Simulation summary

compound & space group & case & theory & remark & surface formation energy [J/m^2] \\
\hline
NiVTaB2 & No. 44 & (114) surface, spin polarisation off & DFT-r2SCAN & - & 3.50 \\
Sr4AgHgSnSb & P4/mmm & (102) surface & DFT-r2SCAN & - & 0.61 \\
TiGe3O8 & No. 71 & (011) surface & DFT-r2SCAN & - & 1.07 \\
GaSe & No. 140 & (110) surface & DFT-r2SCAN & may be polar & 0.50 \\
AlGaHgSiAs4 & No. 16 & (010) surface & DFT-r2SCAN & may be polar & 0.67 \\
Mo2Rb3N5 & No. 167 & (01-12) surface & DFT-r2SCAN & - & 0.66 \\
Pb2GeTa4O13 & No. 4 & (110) surface & DFT-r2SCAN & - & 0.91 \\
MnNiMgF6 & No. 102 & (103) surface & r²SCAN+U & - & 0.80 \\
SnIn2MgN4 & No. 31 & (210) surface & DFT-r2SCAN & - & 1.59 \\
TiGe2O6 & No. 136 & (100) surface & DFT-r2SCAN & - & 1.04 \\
CsSbP2S6 & No. 143 & (11-22) surface & r²SCAN+rVV10 & perhaps lowered by a distortion & 0.22 \\
TlHg2Cl5 & P21/m & (100) surface & r²SCAN+rVV10 & - & 0.16 \\
Be3Ta & No. 166 & (0001) surface & DFT-r2SCAN & - & 2.85 \\
MgZr2N3 & Immm & (150) surface & DFT-r2SCAN & - & 1.75 \\
SnCuAgTe3 & No. 11 & (100) surface & r²SCAN+rVV10 & perhaps lowered by a distortion & 0.43 \\
Ga2TlKTe3 & No. 12 & (11-1) surface & r²SCAN+rVV10 & - & 0.35 \\